Calculated properties

Crystal, Case, Functional, Remark, Result
the gas-phase dissociative ionization e⁻ + SbH(iPr)2 → SbH(iPr) + iPr⁺ + 2 e⁻, -, B2GP-PLYP-D3(BJ)//ωB97X-D3(BJ), not checked against measurements, thermodynamic energy threshold E_thr at 0 K 9.49 eV
elementary step N2O* → N2* + O* on CO-covered Mo(110) with 10.7 preadsorbed CO per nm², cell cross-section 1.12 nm^2, harmonic transition-state theory on rev-vdW-DF2, "this method missed its lab check on clean surfaces' barriers; an adsorbed state may be short-lived; the layer rearranges into a higher form than its reference, and a lower one may exist", log10(kf/s⁻¹) at 200 °C 11.4; log10(kf/s⁻¹) at 300 °C 11.7; log10(kf/s⁻¹) at 400 °C 11.9
cleavage of the In–N bond by H3PO4 in water for the InF2(H2O)-NHIn(OH)2(H2O) cluster model of InN, "pathway with the entering group first bound to the metal, at 1 M etchant with 3 more explicit waters", PBE0-D3(BJ)/SMD//B3LYP-D4, "this method missed its lab check; includes the metal's uptake of water; the metal may hold too few waters; forms with a further bridge, which can be much lower, were left out", "reactant-complex free energy at 25 °C, referenced to the free reactants -80.9 kJ/mol; Gibbs free energy of the first transition state (In-O bond formation) relative to the separated reactants at 25 °C -64.1 kJ/mol; Gibbs free energy of the intermediate (bond intact, new non-water ligand on the metal) relative to the separated reactants at 25 °C -87.9 kJ/mol; ΔG‡ of the second TS (In–N scission with H transfer, 25 °C) measured from the separated reactants -18.8 kJ/mol; relative Gibbs energy of the post-reaction complex (25 °C, separated reactants as zero) -110.3 kJ/mol"
reaction RuF* + H* → Ru* + HF* on Al/Ru-terminated RuAl(110), -, harmonic transition-state theory on r²SCAN+rVV10//rev-vdW-DF2, "the same calculation in rev-vdW-DF2 missed its lab check on barriers; the saddle is only one stage's, and another may be higher; DFT didn't follow the whole path; the slab's lower magnetic state isn't used", "log10 k_fwd (s⁻¹ per site, unit coverages) at 200 °C -5.7; log10 k_fwd (s⁻¹ per site, unit coverages) at 300 °C -2.4; log10 k_fwd (s⁻¹ per site, unit coverages) at 400 °C 0.0; common logarithm of the rate constant of the back reaction in s⁻¹ per site, at 300 °C and unit coverages 11.4"
reaction Cu(hfac)(vtms)* → Cu(hfac)* + vtms* on Al-terminated θ-CuAl2(001) precovered with 13.7 H per nm², "1.83 nm² cell, hfac: hexafluoroacetylacetonate, vtms: vinyltrimethylsilane, SiC5H12", RPBE//rev-vdW-DF2, "the surface itself rearranges; the layer rearranges into a higher form than its reference, and a lower one may exist; it may split as it lands; the barrier may be far too high, as the path may not begin at the reactant's lowest pose; the saddle has no imaginary mode on a rigid slab; may include a further rebuilding of the surface; further bonds break past the saddle", "forward barrier Ea,fwd, referenced to the adsorbed reactant 1.93 eV"
amorphous Ga-Zn oxide (Ga:Zn = 1:2), "O atom (bonded to 4 Zn; 3.13 Å from the defect) at an O vacancy (charge +2; the missing O was bonded to 1 Ga and 2 Zn; nearest metals Zn at 2.0 Å, Ga at 2.0 Å, Zn at 2.2 Å, Ga at 3.2 Å and Zn at 3.2 Å)", HSE06 on r²SCAN geometries, such values missed their lab check; a learned potential made the glass; includes a lasting rearrangement of the glass, ¹⁷O quadrupolar coupling constant C_Q 3.26 MHz
"first saddle point on the aqueous path for Si-N bond cleavage in Si(NHSiH3)(NH2)2-NHSiH3, a cluster model of silicon nitride, by HF2⁻ with NH4⁺", "3 further explicit waters, etchant at 1 mol/L, its parts already together, associative path; at this point: Si-F forms", B3LYP-D4/C-PCM, -, "silicon–nitrogen separation along the bond to the leaving group 1.709 Å; imaginary frequency (absolute value) 94 cm^-1; r(Si–F, forming) 2.344 Å; forming bond–leaving group bond angle 79 °"
AlF3 adsorbed on Al-terminated Ni2Al3(10-11), -, r²SCAN+rVV10//rev-vdW-DF2, the same calculation in rev-vdW-DF2 missed its lab check, E_ads (negative if bound) -2.83 eV; formation energy referenced to solid Al and gas-phase HF and H2 -6.62 eV